DFT results

At the r²SCAN level, tetragonal Sr₂Pt₃GaGe₄ [No. 115] shows a mean Sr Bader volume of 17.8 Å³, a mean Pt Bader volume of 24.9 Å³, a mean Ga Bader volume of 17.4 Å³ and a mean Ge Bader volume of 17.8 Å³. At the r²SCAN level, tetragonal Pd₁₄InSb [No. 123] shows a mean Pd Bader volume of 15.5 Å³, a mean In Bader volume of 14.2 Å³ and a mean Sb Bader volume of 16.3 Å³. At the r2SCAN+rVV10 level, (H3O)HSO4 [P21/c] shows a mean H Bader volume of 1.3 Å³, a mean S Bader volume of 3.5 Å³ and a mean O Bader volume of 16.5 Å³. According to r²SCAN, Ac2Pd2Au [Cmmm] has a mean Ac Bader volume of 25.6 Å³, a mean Pd Bader volume of 23.5 Å³ and a mean Au Bader volume of 32.0 Å³. At the r2SCAN+rVV10 level, triclinic MoTe₂Se₂Br [No. 2] shows a mean Mo Bader volume of 13.9 Å³, a mean Te Bader volume of 31.6 Å³, a mean Se Bader volume of 28.0 Å³ and a mean Br Bader volume of 34.0 Å³. At the r²SCAN level, orthorhombic BaIrCuAl₅ [No. 44] shows a mean Ba Bader volume of 25.6 Å³, a mean Ir Bader volume of 39.9 Å³, a mean Cu Bader volume of 27.7 Å³ and a mean Al Bader volume of 12.2 Å³. At the r²SCAN level, triclinic Na₅UO₂(HSO₄)(SO₄)₃·H₂O [No. 2] shows a mean Na Bader volume of 8.8 Å³, a mean U Bader volume of 14.5 Å³, a mean H Bader volume of 1.7 Å³, a mean S Bader volume of 3.5 Å³ and a mean O Bader volume of 16.5 Å³. At the r²SCAN level, hexagonal Sr(BF₄)₃ [No. 176] shows a mean Sr Bader volume of 16.1 Å³, a mean B Bader volume of 1.0 Å³ and a mean F Bader volume of 15.4 Å³. According to r²SCAN, Nb5Mn3 [P4/mmm] has a mean Nb Bader volume of 15.6 Å³ and a mean Mn Bader volume of 14.6 Å³. At the r²SCAN level, orthorhombic Mg₂Pt [No. 62] shows a mean Mg Bader volume of 6.3 Å³ and a mean Pt Bader volume of 41.5 Å³. At the r²SCAN level, tetragonal TiMn₂C [No. 129] shows a mean Ti Bader volume of 8.4 Å³, a mean Mn Bader volume of 13.7 Å³ and a mean C Bader volume of 12.4 Å³. At the r²SCAN level, orthorhombic Cr₃GeC [No. 63] shows a mean Cr Bader volume of 10.4 Å³, a mean Ge Bader volume of 17.9 Å³ and a mean C Bader volume of 9.9 Å³. At the r2SCAN+rVV10 level, orthorhombic CsK₂BS₃ [No. 59] shows a mean Cs Bader volume of 44.2 Å³, a mean K Bader volume of 21.7 Å³, a mean B Bader volume of 4.8 Å³ and a mean S Bader volume of 39.7 Å³. According to r²SCAN, orthorhombic Sr₂NiPtAl₄ [No. 38] has a mean Sr Bader volume of 20.4 Å³, a mean Ni Bader volume of 29.2 Å³, a mean Pt Bader volume of 38.6 Å³ and a mean Al Bader volume of 16.1 Å³. According to r²SCAN, tetragonal Hf₂FeNiBi₂ [No. 122] has a mean Hf Bader volume of 15.7 Å³, a mean Fe Bader volume of 16.2 Å³, a mean Ni Bader volume of 16.5 Å³ and a mean Bi Bader volume of 26.9 Å³. According to r²SCAN, orthorhombic Zr₃Pd₂N [No. 65] has a mean Zr Bader volume of 14.8 Å³, a mean Pd Bader volume of 21.4 Å³ and a mean N Bader volume of 12.4 Å³.